With LAK ΔSCF on r2SCAN geometries, we obtain for an O atom (of a hydroxyl; neighbours In at 2.02 Å (which has 4 O), In at 2.12 Å (5 O); H at 0.996 Å; 1.0 Å from the defect) at interstitial H (charge +1; as a hydroxyl; nearest metals Zn at 2.4 Å, In at 2.5 Å, In at 2.7 Å, In at 2.7 Å and Zn at 3.6 Å) in amorphous InGaZnO4 of low density (5.24 g/cm³) (remark: a learned potential made the glass; without the cell's charged background, about 0.2 eV higher per unit of positive charge) an O 1s BE shift vs. mean O BE of the defect-free film of 1.03 eV.